Task: estimate the PBEsol result for rhombohedral Ca₂Ag₃Ga (R3̄m).
Answer: frequency of the lowest Γ-point optical mode (negative values denote imaginary frequencies) 72.26 cm^-1

Task: estimate the PET-OMat-S (machine-learned potential) result for trigonal CoPtNi₂Si₅ (P3m1).
Answer: frequency of the lowest Γ-point optical mode (negative values denote imaginary frequencies) 62.33 cm^-1

Task: estimate the PET-MAD-S 1.6 (machine-learned potential) result for cubic Zr₃Ru (Pm3̄n).
Answer: frequency of the lowest Γ-point optical mode (negative values denote imaginary frequencies) 80.17 cm^-1

Q: What does PBEsol give for orthorhombic Zr₃AlS (Cmcm)?
A: The frequency of the lowest Γ-point optical mode (negative values denote imaginary frequencies) is 90.41 cm^-1.

Task: estimate the SevenNet-0 (machine-learned potential) result for rhombohedral CrCoF₆ (R3̄).
Answer: frequency of the lowest Γ-point optical mode (negative values denote imaginary frequencies) 50.29 cm^-1

Task: estimate the PBEsol result for MoFeGaC (P-3m1).
Answer: frequency of the lowest Γ-point optical mode (negative values denote imaginary frequencies) 77.89 cm^-1

Task: estimate the PET-OMat-S (machine-learned potential) result for tetragonal Sr₂CoPd₃Ga₄ (P4̄m2) (remark: doubtful: it relaxed to a cell whose proportions differ from the given one's by over 8%).
Answer: frequency of the lowest Γ-point optical mode (negative values denote imaginary frequencies) 60.68 cm^-1

Task: estimate the r2SCAN+D4 result for Li3N (P6/mmm) (+1% biaxial strain in the (0001) plane).
Answer: frequency of the lowest Γ-point optical mode (negative values denote imaginary frequencies) 30.41 cm^-1, mean clamped-ion dielectric constant 5.116 and directionally averaged long-wavelength refractive index 2.262
In the lab, unstrained Li3N (P6/mmm) shows a refractive index of 2.12 (at 589 nm, only one index listed).